Crystal & Symmetry & System & Functional & Result \\
\hline
Ni6Ge2Si & P-62m & - & MACE-MPA-0 (machine-learned potential) & elastic constant C44 91.76 GPa; Poisson's ratio (Hill average) 0.340; longitudinal speed of sound in a polycrystal 5.647 km/s; transverse speed of sound in a polycrystal 2.778 km/s; elastic Debye temperature 410.0 K \\
ZrGe₂S₅Te & Cm & - & r2SCAN+rVV10 & hole mass (harmonic mean over directions) 1.141 m_e; highest zone-centre vibration of the computed cell 372.2 cm⁻¹; energy of mixing from Ge3S5Te and Zr3S5Te in the P31m structure 51.65 meV/atom \\
Sc6NiRu2Ir3 & C2/m & +1% uniaxial strain along [010] & DFT-r2SCAN & lowest optical phonon at the zone centre (negative if imaginary) 103.7 cm⁻¹ \\
AlB2N2P & I-4m2 & - & DFT-PBEsol & lowest optical phonon at the zone centre (negative if imaginary) 275.2 cm⁻¹; mean lattice thermal conductivity at 300 K 64.59 W/(m K); lattice thermal conductivity across the c axis at 300 K 73.65 W/(m K); mean lattice thermal conductivity at 300 K with a single isotope of each element 66.41 W/(m K) \\